{"formula": "Mg2SnGeN4", "sg": "Pmn21", "xc": "r²SCAN", "u_rms(Ge) along a at 298 K [angstrom]": 0.057, "u_rms(Ge) along b at 298 K [angstrom]": 0.058, "root-mean-square displacement of germanium along the c axis at 298 K [angstrom]": 0.058, "u_rms(N) along a at 298 K [angstrom]": 0.069, "u_rms(N) along b at 298 K [angstrom]": 0.067, "root-mean-square displacement of nitrogen along the c axis at 298 K [angstrom]": 0.070}
{"formula": "lanthanum dititanate", "sg": "Cmc21", "xc": "r²SCAN", "remark": "signs depend on the cell's orientation", "piezoelectric coefficient d15 [pC/N]": -12.6, "piezoelectric coefficient d24 [pC/N]": 13.1, "piezoelectric coefficient d31 [pC/N]": 20.5, "piezoelectric coefficient d32 [pC/N]": -1.4, "piezoelectric coefficient d33 [pC/N]": -43.5}
{"formula": "CrMn2O4", "sg": "C2/c", "case": "at T = 300 K", "xc": "r²SCAN+U", "third-order anharmonic force in classically sampled thermal configurations as a percent of the harmonic force": 16, "percentage contribution of four-phonon processes to the scattering of heat-carrying phonons": 3, "wave-like tunneling share of κ_L in percent": 2}
{"formula": "hafnium zirconate", "sg": "P-4m2", "xc": "r²SCAN", "wavenumber of the highest-lying longitudinal polar phonon [cm^-1]": 735}
{"formula": "Hf3BN2", "sg": "Immm", "xc": "r²SCAN", "wavenumber shift per unit pressure of the highest-lying mode [cm-1/GPa]": 2.8, "Grüneisen parameter of the highest-frequency mode": 0.98, "min. Grüneisen γ (modes ≥ 50 cm-1)": 0.98, "elastic bulk modulus [GPa]": 240}
{"formula": "KH3FPO4", "sg": "P21/c", "case": "free holes", "xc": "HSE06+SOC", "remark": "The holes are so heavy that they may hop rather than move in bands, which the calculation assumes", "thermopower at 300 K for a doping level of 1e+18 cm⁻³ [μV/K]": 838, "thermopower at 300 K for a doping level of 1e+19 cm⁻³ [μV/K]": 640, "thermopower at 300 K for a doping level of 1e+20 cm⁻³ [μV/K]": 441, "thermopower at 300 K for a doping level of 1e+21 cm⁻³ [μV/K]": 240}
{"formula": "SnGeOF2", "sg": "C2/m", "case": "at T = 300 K", "xc": "r²SCAN+rVV10", "phonon thermal conductivity parallel to c [W m⁻¹ K⁻¹]": 1.9}
{"formula": "TiGa2MgO6", "sg": "R3", "xc": "HSE", "electronic dielectric constant": 4.11, "index of refraction": 2.03, "birefringence magnitude": 0.063, "optical reflectivity at photon energies below E_g": 0.115, "high-frequency polarizability α_∞ [Å³ per formula unit]": 12.1}